When HgPbBaO₂I₂ (Cm, no. 8) is calculated with r2SCAN+rVV10, the per-atom electron population of the occupied Ba(5p) states is 5.9, the barium 5p band centre (filled states only, valence band top at zero) is -11.30 eV, the per-atom electron population of the occupied Pb(6s) states is 1.9, the lead 6s band centre (filled states only, valence band top at zero) is -6.10 eV, the per-atom electron population of the occupied Pb(6p) states is 1.1 and the lead 6p band centre (filled states only, valence band top at zero) is -2.55 eV.

We ran r2SCAN+rVV10 on C₆H₂₁Cl₃N₂ (P2₁, no. 4) and found that its per-atom electron population of the occupied C(2p) states is 3.1, its carbon 2p band centre (filled states only, valence band top at zero) is -4.48 eV, its per-atom electron population of the occupied H(1s) states is 0.6, its hydrogen 1s band centre (filled states only, valence band top at zero) is -4.67 eV, its per-atom electron population of the occupied N(2p) states is 2.9 and its nitrogen 2p band centre (filled states only, valence band top at zero) is -6.09 eV.

When CuNaKP₂O₇ (P2₁/c, no. 14) is calculated with r2SCAN+U, the per-atom electron population of the occupied K(3p) states is 6.0, the potassium 3p band centre (filled states only, valence band top at zero) is -10.89 eV, the per-atom electron population of the occupied Cu(3d) states is 9.2, the copper 3d band centre (filled states only, valence band top at zero) is -3.02 eV, the per-atom electron population of the occupied P(3p) states is 1.1 and the phosphorus 3p band centre (filled states only, valence band top at zero) is -5.11 eV.

When Ac2BiH3 (C2/m) is calculated with r2SCAN, the per-atom electron population of the occupied Ac(6d) states is 1.9, the per-atom electron population of the occupied Ac(5f) states is 0.4, the actinium 5f band centre (filled states only, valence band top at zero) is -2.39 eV, the per-atom electron population of the occupied Bi(6s) states is 1.5, the bismuth 6s band centre (filled states only, valence band top at zero) is -9.83 eV and the per-atom electron population of the occupied Bi(6p) states is 3.7.

We ran r2SCAN+rVV10 on TlCsGeOSe₂ (C2/m, no. 12) and found that its per-atom electron population of the occupied Cs(5p) states is 5.9, its cesium 5p band centre (filled states only, valence band top at zero) is -7.90 eV, its per-atom electron population of the occupied Tl(6s) states is 1.9, its thallium 6s band centre (filled states only, valence band top at zero) is -4.18 eV, its per-atom electron population of the occupied Tl(6p) states is 0.9 and its thallium 6p band centre (filled states only, valence band top at zero) is -1.67 eV.

We ran r2SCAN+rVV10 on C₁₄H₁₂O₈S₄ (P1̄, no. 2) and found that its per-atom electron population of the occupied C(2p) states is 2.3, its carbon 2p band centre (filled states only, valence band top at zero) is -6.79 eV, its per-atom electron population of the occupied H(1s) states is 0.6, its hydrogen 1s band centre (filled states only, valence band top at zero) is -6.50 eV, its per-atom electron population of the occupied O(2p) states is 4.3 and its oxygen 2p band centre (filled states only, valence band top at zero) is -5.62 eV.

When Cd₂SbBr (I4̄2d, no. 122) is calculated with r2SCAN+rVV10, the per-atom electron population of the occupied Cd(4d) states is 10, the cadmium 4d band centre (filled states only, valence band top at zero) is -8.26 eV, the per-atom electron population of the occupied Sb(5s) states is 1.8, the antimony 5s band centre (filled states only, valence band top at zero) is -8.44 eV, the per-atom electron population of the occupied Sb(5p) states is 4.5 and the antimony 5p band centre (filled states only, valence band top at zero) is -1.22 eV.

When KMoO₆I (P2₁/c, no. 14) is calculated with r2SCAN, the per-atom electron population of the occupied O(2p) states is 4.8 and the oxygen 2p band centre (filled states only, valence band top at zero) is -2.01 eV.

When SnS₂ (P6₃/mmc, no. 194) is calculated with r2SCAN+rVV10, the per-atom electron population of the occupied Sn(5s) states is 1.2, the tin 5s band centre (filled states only, valence band top at zero) is -7.42 eV, the per-atom electron population of the occupied Sn(5p) states is 2.0, the per-atom electron population of the occupied S(3p) states is 4.5 and the sulfur 3p band centre (filled states only, valence band top at zero) is -1.78 eV.

We ran r2SCAN+rVV10 on C₁₂H₁₆Br₄CuN₂ (P1̄, no. 2) and found that its per-atom electron population of the occupied N(2p) states is 3.4, its nitrogen 2p band centre (filled states only, valence band top at zero) is -7.42 eV, its per-atom electron population of the occupied H(1s) states is 0.6, its hydrogen 1s band centre (filled states only, valence band top at zero) is -6.18 eV, its per-atom electron population of the occupied Cu(3d) states is 9.4 and its copper 3d band centre (filled states only, valence band top at zero) is -1.92 eV.

We ran r2SCAN on Nb4ZnSnC2 (P-6m2) and found that its per-atom electron population of the occupied Nb(4d) states is 4.2, its Nb 4d-band center vs. E_F (occupied states) is -3.13 eV, its per-atom electron population of the occupied Zn(3d) states is 9.9, its Zn 3d-band center vs. E_F (occupied states) is -6.96 eV, its per-atom electron population of the occupied Sn(5s) states is 1.3 and its Sn 5s-band center vs. E_F (occupied states) is -8.20 eV.

We ran r2SCAN+rVV10 on CuSrTe₂Se₄ (I4̄2m, no. 121) and found that its per-atom electron population of the occupied Se(4p) states is 4.7 and its Se 4p-band center vs. E_F (occupied states) is -3.03 eV.